DFT results

DFT (PBEsol) gives an atomically thin sheet of bismuth(III) oxyiodide (BiOI) (+1.5% biaxial strain in its plane) a conduction-band effective mass of 0.18 m_0.
r2SCAN meta-GGA gives CuMn2InTe4 in I-42m a conduction-band effective mass of 0.62 m_0.
DFT (PBEsol) predicts that YSc2AlN4 in Cm (remark: doubtful: the gap is so narrow that the bands may be inverted) has a conduction-band effective mass of 0.25 m_0.
DFT (PBEsol) predicts that GaInO₃ in C2/c has a conduction-band effective mass of 0.20 m_0.
HSE06+D3 predicts that AlYCl₆ in C2 (+1% biaxial strain in the (001) plane) has a conduction-band effective mass of 1.20 m_0.
PBEsol+D3(BJ) gives Mg2Al2Se5 in P-3m1 (at 1 GPa) a conduction-band effective mass of 0.18 m_0.
r2SCAN+D3(BJ) predicts that VS₂H in R3m has a conduction-band effective mass of 0.96 m_0.
TASK predicts that LuAsO₃ in R3m has a conduction-band effective mass of 1.04 m_0.